DFT results

detachment of acac from BH in BHOC(CH3)(CHC(CH3)(O))* on Mo(321), with both fragments remaining adsorbed (acac: acetylacetonate) was studied in harmonic transition-state theory on optB88-vdW//rev-vdW-DF2 (remark: the same calculation in rev-vdW-DF2 missed its lab check on barriers), where its lg(k_fwd/s⁻¹) at 200 °C equals 8.9, its lg(k_fwd/s⁻¹) at 300 °C equals 9.6, its lg(k_fwd/s⁻¹) at 400 °C equals 10.1 and its log10 of the reverse rate constant in s⁻¹ at 300 °C, per site at unit coverages equals 6.3.

the reaction CH3C(C)C* → CH3CC* + C* on Ir(111) was studied in harmonic transition-state theory on rev-vdW-DF2 (remark: this method missed its lab check on barriers), where its lg(k_fwd/s⁻¹) at 200 °C equals 2.5, its lg(k_fwd/s⁻¹) at 300 °C equals 4.5, its lg(k_fwd/s⁻¹) at 400 °C equals 5.9 and its log10 of the reverse rate constant in s⁻¹ at 300 °C, per site at unit coverages equals 4.2.